formula	case	theory	remark	thermochemical threshold at 0 K [eV]
gas-phase dissociative electron attachment e⁻ + EtCpH → C5H5 (SMILES [C]1=CC=CC1) + C2H5⁻	parent molecule: 1-ethylcyclopentadiene	B2GP-PLYP-D3(BJ)//ωB97X-D3(BJ)	not checked against measurements	4.86
gas-phase dissociative ionization e⁻ + MoCl3(NEt2) → MoCl2(NEt2)⁺ (rearranged) + Cl + 2 e⁻	-	PBE0-D3(BJ)//ωB97X-D3(BJ)	not checked against measurements	10.91
dissociative ionization of gas-phase HfBr3 by electron impact to give HfBr2⁺ + Br + 2e⁻	-	PBE0-D3(BJ)//ωB97X-D3(BJ)	not checked against measurements	11.85
gas-phase dissociative ionization e⁻ + VMe2 → VMe + CH3⁺ + 2 e⁻	-	r2SCAN-D4//ωB97X-D3(BJ)	not checked against measurements	12.44
gas-phase dissociative ionization e⁻ + AuMe(CO) → Au(CO) + CH3⁺ + 2 e⁻	-	CCSD(T)//ωB97X-D3(BJ)	not checked against measurements	13.29
gas-phase dissociative ionization e⁻ + HfCpMe → HfMe + Cp⁺ + 2 e⁻	-	CCSD(T)//ωB97X-D3(BJ)	not checked against measurements	12.74
the gas-phase ion-pair formation e⁻ + W(CO)4(NCMe) → W(CO)4⁻ + MeCN⁺ + e⁻	NCMe: acetonitrile	ωB97M-V//ωB97X-D3(BJ)	not checked against measurements	11.56
the gas-phase ion-pair formation e⁻ + SnBrI → SnBr⁺ + I⁻ + e⁻	-	r2SCAN-D4//ωB97X-D3(BJ)	not checked against measurements	6.89
gas-phase dissociative ionization e⁻ + Mo(NtBu)Br2 → MoBr2 + NtBu⁺ (rearranged) + 2 e⁻	-	B2GP-PLYP-D3(BJ)//ωB97X-D3(BJ)	not checked against measurements	11.32
gas-phase dissociative ionization e⁻ + Rh(dmae)2 → Rh(dmae)⁺ + dmae + 2 e⁻	dmae: 2-dimethylaminoethoxo	r2SCAN-D4//ωB97X-D3(BJ)	not checked against measurements	10.83
appearance of H⁺ from gaseous AsHCl2 under electron impact (co-products: AsCl2 + 2 e⁻)	-	CCSD(T)//ωB97X-D3(BJ)	not checked against measurements	16.38
gas-phase dissociative electron attachment e⁻ + SiH3(OiPr) → SiH3 + OiPr⁻	-	r2SCAN-D4//ωB97X-D3(BJ)	not checked against measurements	2.74
the gas-phase ion-pair formation e⁻ + In(SH)3 → In(SH)2⁺ + SH⁻ + e⁻	-	PBE0-D3(BJ)//ωB97X-D3(BJ)	not checked against measurements	7.99
gas-phase ion-pair formation e⁻ + WCpH → WCp⁺ + H⁻ + e⁻	-	CCSD(T)//ωB97X-D3(BJ)	not checked against measurements; a ground state's spin is unsure	9.12
the gas-phase dissociative ionization e⁻ + Ru(CO)4(N2) → Ru(CO)3(N2)⁺ + CO + 2 e⁻	-	r2SCAN-D4//ωB97X-D3(BJ)	not checked against measurements	8.94
gas-phase dissociative ionization e⁻ + CdMe → Cd + CH3⁺ + 2 e⁻	-	ωB97M-V//ωB97X-D3(BJ)	not checked against measurements	10.20